Computed values

[HSE06-D3(BJ)//r2SCAN+rVV10] amorphous Si₃N₄ with surface densities of 4.3 NH₂ and 4.3 NH per nm², reaction MoF6 → MoF5* + F* at a full inhibitor layer of acetic acid (bound by AcOH + NH2* → C2H3O2* + NH3; 4.3 per nm²), less one molecule per cell,, 1.16 nm² supercell (remark: not checked against measurements; its edge-sharing tetrahedra may be unusually reactive; one patch of a glass that a learned potential made; the slab has a lower form): transition-state level, with the zero of energy at the separated reactants = -0.19 eV, ΔE‡ (from the adsorbed state) = 0.50 eV, change in transition-state energy due to the inhibitor (inhibited − uninhibited, most favorable site on each) = 0.37 eV, ΔEr for forming the adsorbed products from the non-interacting reactants = -1.18 eV
[optB88-vdW//r2SCAN+rVV10] clean (111) facet of Cu, reaction [C4H9S]* + Hf(NMe2)4 → NMe2* + [C4H9S]Hf(NMe2)3 (Hf(NMe2)4 = tetrakis(dimethylamido)hafnium) at a full inhibitor layer of butanethiol (bound by BuSH → C4H9S* + ½ H2; 6.1 per nm²), less one molecule per cell,, 1.48 nm² supercell (remark: not checked against measurements; a surface atom is drawn up, over an unknown barrier; an inhibitor lifts off the surface, over an unknown barrier; from a constrained structure, not a true saddle): transition-state level, with the zero of energy at the separated reactants = 2.00 eV, ΔE‡ (from the adsorbed state) = 2.94 eV
[r2SCAN+rVV10] amorphous Al₂O₃ with 7.2×10¹⁴ OH/cm², reaction Mo(CO)6 → Mo(CO)5* + CO at a full inhibitor layer of butyltrihydroxysilane (bound by Si(nBu)(OH)3 + OH* → SiC4H11O3* + H2O; 3.6 per nm²), less one molecule per cell,, 1.11 nm² supercell (remark: not checked against measurements; one patch of a glass that a learned potential made; the slab has a lower form): transition-state level, with the zero of energy at the separated reactants = 1.70 eV, ΔE‡ (from the adsorbed state) = 2.42 eV, ΔEr for forming the adsorbed products from the non-interacting reactants = 1.65 eV, net reaction energy with reactants and products at infinite separation = 1.07 eV
[r2SCAN+rVV10] clean (0001) facet of Ru, reaction HfCpCl3 → C5H4Cl3Hf* + H* (by C-H scission; HfCpCl3 = trichloro(cyclopentadienyl)hafnium) at a full inhibitor layer of (dimethylamino)trimethylsilane (bound by SiMe3(NMe2) → SiC5H14N* + ½ H2; 1.9 per nm²), 1.57 nm² supercell (remark: not checked against measurements; the inhibitors move aside, over an unknown barrier; the top may be a constrained point on the way into the layer): transition-state level, with the zero of energy at the separated reactants = 0.29 eV, change in transition-state energy due to the inhibitor (inhibited − uninhibited, most favorable site on each) = 2.81 eV
[optB88-vdW//r2SCAN+rVV10] clean (110) facet of W, reaction [CH2O]* + HfI4 → I* + [CH2O]HfI3* at a full inhibitor layer of trimethoxy(propyl)silane (bound by Si(nPr)(OMe)3 → SiC5H13O2* + CH2O* + ½ H2; 2.0 per nm²), 1.48 nm² supercell (remark: not checked against measurements; from a constrained structure, not a true saddle; the true top may be higher): transition-state level, with the zero of energy at the separated reactants = -0.06 eV, ΔE‡ (from the adsorbed state) = 0.86 eV
[r2SCAN+rVV10] amorphous SiO₂ (densified), reaction Si-O + HF → Si-F + H-O of one molecule with one Si-O bond, for one representative 1.63 Å Si–O bond, attacked Si coordinated by 4 O, leaving O by 2 Si, Si–O–Si angle 148° (remark: barely checked against measurements; the glass is a bond-switching model; probably about 0.2 eV too low, to judge by coupled cluster on molecules): barrier height ΔE‡ relative to the infinitely separated molecule and glass = 1.02 eV, E_act with respect to the molecule's most favorable state next to the bond = 0.39 eV
[ωB97M-V//r2SCAN+rVV10] amorphous HfO2 with 6.7 OH per nm², reaction [C4H7O2]* + HfCp(NMe2)3 → NMe2* + [C4H7O2]Hf(C5H5)(NMe2)2* (HfCp(NMe2)3 = (cyclopentadienyl)tris(dimethylamido)hafnium) at a full inhibitor layer of butanoic acid (bound by nPrCOOH + OH* → C4H7O2* + H2O; 5.0 per nm²), less one molecule per cell,, 1.19 nm² cell (remark: not checked against measurements; from a constrained structure, not a true saddle; one patch of a glass that a learned potential made): transition-state level, with the zero of energy at the separated reactants = 2.89 eV, ΔE‡ (from the adsorbed state) = 4.05 eV